Computed values

Compound  Symmetry  Functional  Remark  Result  measured
InAgO  Cmme  r²SCAN  doubtful: it relaxed to a cell whose proportions differ from the given one's by over 8%  D(E) averaged from about 0.2 eV below to about 0.2 eV above E_F 0.099 states/eV per atom  -
zirconium germanate  I4̄m2  MACE-MPA-0 (machine-learned potential)  -  bulk modulus K 164 GPa  ZrGeO4 (I41/a): bulk modulus 238 GPa